Calculated properties

1. NiCl adspecies on the Al termination of NiAl(100): rev-vdW-DF2 minimum adsorbate–surface Ni–Al distance 2.34 angstrom, shortest Ni_ads–Ni_surf distance 2.77 angstrom, minimum adsorbate–surface Cl–Al distance 2.32 angstrom, internal Ni-Cl bond length of the adsorbate 2.26 angstrom